Task: estimate the GGA-PBEsol result for SrCaCo₂O₅ (Pmmm, #47) (-0.8% biaxial strain parallel to (001)).
Answer: maximum first-shell bond length around oxygen 1.996 angstrom and ε⊥ (normal to the (001) plane) 0.538 %